- clean GaAs(001)-c(4×4)β, neutral Al atom on Ga's site, 1.28 nm² cell: r2SCAN+rVV10 mean length of the Al atom's bonds to the host (in the third atomic layer) 2.49 Å, mean length of the Al atom's bonds to the host (in the fifth atomic layer) 2.46 Å, mean length of the Al atom's bonds to the host (in the seventh atomic layer) 2.46 Å, mean length of the Al atom's bonds to the host (in the ninth atomic layer) 2.45 Å
- Ge(110) surface with H termination, reaction H* + H* → H2(g) (recombinative desorption) at two top atoms that surface each other across a trough (Ge-H and Ge-H), A = 1.36 nm² per surface cell: transition-state theory on r2SCAN+rVV10 (remark: this method missed its lab check on barriers) log10 of the rate constant of crossing the barrier in s⁻¹ (300 °C) -0.5, log10 of the rate constant of crossing the barrier in s⁻¹ (400 °C) 1.8, log10 of the rate constant of crossing the barrier in s⁻¹ (500 °C) 3.5
- zinc-blende ZnSe in F-43m, F on Se's site: DD-RSH-CAM (remark: this method missed its lab check) transition level above valence band (+1/-1) 2.39 eV, transition level below conduction band (+1/-1) 0.69 eV
- reactant complex of the gas-phase reaction Si(CH3)3(N(CH3)2) + Si(NH2)(OSiH3)3 → Si(CH3)3(NH2) + Si(OSiH3)3(N(CH3)2), singlet; second reactant: a molecular model of an amino group on oxide; surface modeled: silicon oxynitride: r2SCAN-D4//ωB97X-D3(BJ) (remark: not checked against measurements) enthalpy at 298 K relative to the separated reactants -31.3 kJ/mol
- amorphous SiO2 with one OH group to six Si (modelled as Si36O75H6), reaction Si-O + H2O → Si-OH + H-O of one molecule with one Si-O bond, at one 1.63 Å bond picked for a low transition state, with the attacked Si bonded to 4 O, and the leaving O to 2 Si at an angle of 138° to the bond: r2SCAN+rVV10 (remark: not checked against measurements; the glass is a bond-switching model) energy of the molecule beside the bond before it reacts (relative to the free gas and the empty glass) -0.43 eV
- beta-Si₃N₄, B–H defect pair (B(Si)–Hᵢ), charge 0, C1 symmetry, local vibrational mode: the 3rd highest of 4, mainly a stretch of N-B: RPBE at r2SCAN's lattice (remark: may lie within the host's longitudinal optical band) harmonic wavenumber 1141 cm-1
- bixbyite In2O3 in Ia-3, Hf on In's site, charge +1, on the In site with 6 O at 2.13 to 2.23 Å, atom: In with 6 O at 2.17 to 2.24 Å, 3.4 Å from the defect: r²SCAN Bader charge of In (ground state) 1.94 e, change in the Bader charge of In (from the perfect crystal) 0.00 e
- Mo_W substitutional defect in amorphous W₃₆Si₁₄N₅₀, average over sites: RPBE on r2SCAN geometries (remark: not checked against measurements; a learned potential made the glass) substitution energy (against bulk Mo and bulk W) -0.33 eV